{"formula": "m-ZrO2", "case": "(001) facet, thickness t = 5.2 Å", "xc": "GGA-PBE", "EA [eV]": 3.13, "observed": "ZrO2 (phase not stated): electron affinity = 2.5 eV"}
{"formula": "orthorhombic Ag2SO4", "case": "(010) facet, thickness t = 11.3 Å", "xc": "HSE06@PBE", "EA [eV]": 4.53}
{"formula": "Sn2Ge6S3Se5", "case": "atomically thin sheet", "xc": "LDA", "EA [eV]": 3.82}
{"formula": "GeAsSe", "case": "neutral missing Ge atom (V_Ge) (site 1 of 2) in a sheet, 24 atoms per supercell", "xc": "r²SCAN", "EA [eV]": 4.26}
{"formula": "ZnHgO2", "sg": "P3m1, no. 156", "case": "(11-20) facet, thickness t = 6.7 Å", "xc": "PBE+D3", "EA [eV]": 4.59}
{"formula": "Sc2YN3", "sg": "C2/m, no. 12", "case": "(010) facet, thickness t = 14.8 Å", "xc": "PBE0", "EA [eV]": 1.82}
{"formula": "Hg2ZnSeTe2", "sg": "I-4m2", "case": "(100) surface, 9.0 Å film", "xc": "GGA-PBE", "EA [eV]": 4.43}
{"formula": "TiSiO4", "sg": "Cmmm", "case": "(100) surface, 9.4 Å film", "xc": "HSEsol", "EA [eV]": 6.50}